{"compound": "a single Fe adatom on Cu(110)", "method": "transition-state theory on r²SCAN+rVV10", "remark": "this method missed its lab check on barriers; the adatom is metastable, as it's lower once it enters or rearranges the surface; a lower route may have been missed; the prefactor is assumed, and may be tenfold off", "rate constant kex(25 °C) per path for exchange with a surface atom [s⁻¹]": 200000, "rate constant kex(100 °C) per path for exchange with a surface atom [s⁻¹]": 5.5e+06, "rate constant kex(250 °C) per path for exchange with a surface atom [s⁻¹]": 2.4e+08, "rate constant kex(400 °C) per path for exchange with a surface atom [s⁻¹]": 2e+09}